Calculated properties

Calculations on an In atom (bonded to 5 O; 2.73 Å from the defect) at an O vacancy (charge 0; the missing O was bonded to 3 In and 1 Zn; nearest metals Zn at 1.9 Å, In at 2.1 Å, In at 2.2 Å, In at 2.7 Å and Zn at 3.3 Å) in amorphous In-Zn oxide (In:Zn = 1:1) with LAK on r²SCAN geometries (remark: such values missed their lab check, which had only other elements; a learned potential made the glass; the structure isn't a minimum in HSE06; it may ionize in a larger cell) yield a QCC C_Q for In-115 of -266 MHz. With HSE06 hybrid DFT, we obtain for In on Si's site next to In on Si's site in diamond cubic Si in Fd-3m (charge -1, spin 1/2, about D3d symmetry, nucleus: Si with 3 Si at 2.33 to 2.34 Å and 1 In at 2.51 Å, 2.51 Å from the atom with the most spin, mean of 6 alike) a local spin population from Voronoi analysis of 0.030 electrons, an atomic s spin population ρs (PAW sphere) of 0.001 electrons, an atomic p spin population ρp (PAW sphere) of 0.008 electrons and an atomic d spin population ρd (PAW sphere) of 0.002 electrons. With RPBE//rev-vdW-DF2, we obtain for the reaction MoOBr3* → MoBr3* + O* on Mo/Si-terminated tetragonal MoSi2(110) (remark: no saddle, as the path falls straight to the products) an energy of the highest point on the proposed path relative to the adsorbed reactant of 0.74 eV. Calculations on the gas-phase dissociation CHF2CF2⁺ → C2HF3⁺ + F (parent molecule: 1,1,2,2-tetrafluoroethyl radical) with ωB97M-V//ωB97X-D3(BJ) (remark: not checked against measurements) yield a reaction energy for dissociation at 0 K of 3.57 eV. Calculations on e + Nb(SH)3 → SH + Nb(SH)2+ + 2e (dissociative ionization, gas phase) with ωB97M-V//ωB97X-D3(BJ) (remark: not checked against measurements; the neutral has a lower form) yield a thermodynamic threshold (T = 0 K) of 10.86 eV. Calculations on the gas-phase reaction CdF → Cd + F with a collision-limit estimate on ωB97M-V//PBE0-D3(BJ) (remark: not checked against measurements) yield a log₁₀ of the upper-bound high-pressure-limit rate coefficient in s⁻¹ at 200 °C of -13.8, a log₁₀ of the upper-bound high-pressure-limit rate coefficient in s⁻¹ at 300 °C of -8.9 and a log₁₀ of the upper-bound high-pressure-limit rate coefficient in s⁻¹ at 400 °C of -5.4. Calculations on a Ga atom (neighbours O at 1.79, 1.85, 1.86 and 1.88 Å; nearest metal Ga at 2.99 Å; 2.33 Å from the defect) at interstitial H (charge +1; as a hydroxyl; nearest metals Ga at 2.3 Å, Zn at 2.6 Å, Zn at 2.7 Å, Ga at 2.9 Å and In at 3.1 Å) in low-density a-InGaZnO4 (ρ = 5.53 g/cm³) with HSE06 on r²SCAN geometries (remark: such values missed their lab check; a learned potential made the glass) yield a ⁷¹Ga NMR quadrupolar coupling parameter C_Q of -19.2 MHz and a η (EFG) of 0.43. With ωB97X-D3(BJ), we obtain for gaseous SnOF2⁻ (doublet, anion of: difluorooxotin) a net atomic charge of tin in the Hirshfeld scheme of 0.30 e, a net atomic charge of oxygen in the Hirshfeld scheme of -0.52 e, a q_Hirshfeld per F atom of -0.39 e, a Sn Hirshfeld spin population of 0.36, an O Hirshfeld spin population of 0.55 and a per-atom F Hirshfeld spin population of 0.04. With DFT (PBEsol), we obtain for adsorbed atomic Cl on the (111) surface of Ag in Fm-3m (unreconstructed, with the B step (close-packed, with a triangular microfacet), on the vicinal (332) surface with terraces 13.2 Å wide, one Cl per 8.6 Å of step, with Cl in the terrace's middle, in an fcc hollow, bonded to 3 Ag of the terrace) a z − z(unrelaxed terrace) of 1.91 Å and a nearest Cl–Ag separation of 2.57 Å. With transition-state theory on HSE06-D3(BJ)//r²SCAN+rVV10, we obtain for the reaction [C2H3O2]* + Hf(NO3)4 → NO3* + [C2H3O2]Hf(NO3)3 at a full inhibitor layer of acetic acid (bound by AcOH + NH2* → C2H3O2* + NH3; 4.3 per nm²) on amorphous Si3N4 with 4.3 NH2 and 4.3 NH per nm² (1.16 nm² cell, gas at 10 Pa) (remark: not checked against measurements; from a constrained structure, not a true saddle; its edge-sharing tetrahedra may be unusually reactive; one patch of a glass that a learned potential made; the slab has a lower form; with estimated vibrations) a base-10 logarithm of the unimolecular rate constant from the adsorbed state in s⁻¹ at 250 °C of -15.4. With r²SCAN+rVV10, we obtain for the reaction HF(g) → HF(surface, split or whole) on α-cristobalite SiO2(101) with 4.9 F per nm², after adsorbing 4.9 HF per nm² (1.63 nm² cell) (remark: not checked against measurements; a rebuilt layer, which a real surface needn't reach) a mean reaction energy between zero coverage and this coverage of -0.62 eV and an incremental reaction energy, averaged from 3.7 per nm² up to this coverage of -0.76 eV. With PBE0-D3(BJ)/SMD//B3LYP-D4, we obtain for the aqueous oxidation of the Si-Si bond of SiH(OH)-SiH2 in the ring SiH(OH)(SiH2)4 (a cluster model of amorphous silicon) by peracetic acid (with 3 extra water molecules treated explicitly, 1 mol L⁻¹ etchant, oxidation via a multistep mechanism) (remark: this method missed its lab check; the change with temperature is unreliable) a log10 of the per-bond transition state theory rate in s⁻¹ at 80 °C in 1 M etchant of -0.2.